{"formula": "W3Ge(001) surface", "sg": "P4/nmm", "xc": "r²SCAN", "surface energy [J m⁻²]": 1.21}
{"formula": "Ni5Cu2Zn6", "sg": "I-43m", "case": "(211) surface, no spin", "xc": "r²SCAN", "surface energy [J m⁻²]": 1.67}
{"formula": "Ga2Cd2Ni3(001) surface", "sg": "I4/mmm", "case": "no spin", "xc": "r²SCAN", "surface energy [J m⁻²]": 0.75}
{"formula": "Y5Ge4Se14(001) surface", "sg": "P1", "xc": "r2SCAN+rVV10", "remark": "may be polar", "surface energy [J m⁻²]": 0.56}
{"formula": "MgPt2Si", "sg": "P63/mmc", "case": "(0001) surface", "xc": "r²SCAN", "surface energy [J m⁻²]": 1.37}
{"formula": "CuLuSrS3(130) surface", "sg": "Cmcm", "xc": "r²SCAN", "surface energy [J m⁻²]": 0.58}
{"formula": "TiVGa6", "sg": "P4/mmm", "case": "(001) surface", "xc": "r2SCAN+rVV10", "surface energy [J m⁻²]": 1.72}
{"formula": "Sr2Si3O8(10-1) surface", "sg": "P2_1", "xc": "r²SCAN", "surface energy [J m⁻²]": 1.04}
{"formula": "CoMg5Cu3O9(001) surface", "sg": "P-1", "xc": "r²SCAN", "surface energy [J m⁻²]": 1.16}
{"formula": "TaPd3", "sg": "Pmmn", "case": "(001) surface", "xc": "r²SCAN", "surface energy [J m⁻²]": 1.81}
{"formula": "Co3Si", "sg": "P63/mmc", "case": "(30-31) surface", "xc": "r²SCAN", "surface energy [J m⁻²]": 2.02}
{"formula": "La2Si(112) surface", "sg": "I4/mcm", "xc": "r²SCAN", "surface energy [J m⁻²]": 0.81}